Calculated properties

PBE0-D3(BJ)//ωB97X-D3(BJ) run on gas-phase dissociative ionization e⁻ + GeCl3(OtBu) → GeCl3 + OtBu⁺ (rearranged) + 2 e⁻ (remark: not checked against measurements) finished: reaction threshold energy from thermochemistry at 0 K = 9.40 eV
ωB97M-V//ωB97X-D3(BJ) run on electron-induced fragmentation of a free Zn(SiH₃) molecule into a singly charged zinc cation, neutral SiH₃ and 2 outgoing electrons (remark: not checked against measurements) finished: reaction threshold energy from thermochemistry at 0 K = 10.06 eV